When the reaction [C6H6O3P]* + Ru(tmm)(CO)3 → [C6H6O3P]Ru(tmm)(CO)2* + CO (Ru(tmm)(CO)3 = tricarbonyl(trimethylenemethane)ruthenium) at a full inhibitor layer of phenylphosphonic acid (bound by PhPO3H2 + OH* → PC6H6O3* + H2O; 3.4 per nm²), less one molecule per cell, on a-SiO₂ slab with 4.1 surface OH per nm² (surface cell area 1.45 nm²) is calculated with r2SCAN+rVV10 (remark: an unconfirmed saddle; one patch of a glass that a learned potential made; the slab has a lower form), the r‡(Ru–O) for the reacting atoms is 2.58 angstrom and the r‡(Ru–C) for the reacting atoms is 2.59 angstrom.